Computed values

1. NaPb14GdTe24 (P1, triclinic): r2SCAN+rVV10 (remark: the magnetic order is undecided) site magnetic moment (max.) 7.04 μB, saturation magnetisation μ_0M_s 0.06 T, energy of the lowest non-ferromagnetic order relative to the ferromagnetic state -2 meV per magnetic atom
2. LaCo4AlO3N (P4mm, tetragonal): DFT (r2SCAN) (remark: the magnetic order is undecided) site magnetic moment (max.) 1.95 μB, saturation magnetisation μ_0M_s 0.72 T, unsigned degree of spin polarisation at E_F 96 %, energy of the lowest non-ferromagnetic order relative to the ferromagnetic state 0.4 meV per magnetic atom
3. V6O7 (R-3, rhombohedral): DFT (r2SCAN) site magnetic moment (max.) 1.87 μB, saturation magnetisation μ_0M_s 0.00 T, energy of the lowest non-ferromagnetic order relative to the ferromagnetic state -282.8 meV per magnetic atom
4. IrTaF9 (P-1, triclinic): r2SCAN+D4 (remark: the magnetic order is undecided) site magnetic moment (max.) 0.44 μB, saturation magnetisation μ_0M_s 0.08 T, energy of the lowest non-ferromagnetic order relative to the ferromagnetic state 0.0 meV per magnetic atom